GeSi$_{3}$C$_{3}$Sn (P3m1), under an applied pressure of 6 GPa / rev-vdW-DF2 / change in volume -6.027 %